Al5LaPt (P4/mmm, tetragonal) was studied in r²SCAN, where its free-carrier plasma energy without interband screening equals 5.13 eV, its lowest principal unscreened plasma frequency equals 3.55 eV, its energy of the lowest-lying plasmon equals 15.01 eV, its solar absorptance at zero transmittance equals 42 %, its visible light transmission (VLT) through a 10 nm film equals 24 % and its spectral width of the indefinite-permittivity range equals 0.00 eV.
Within r²SCAN, La2RhZn (P21/m, monoclinic) is found to have a free-carrier plasma energy without interband screening of 3.18 eV, a lowest principal unscreened plasma frequency of 2.94 eV, an energy of the lowest-lying plasmon of 10.92 eV, a plasmonic FOM (−Re ε/Im ε) at 633 nm of 0.26, a solar absorptance at zero transmittance of 39 % and a visible light transmission (VLT) through a 10 nm film of 30 %.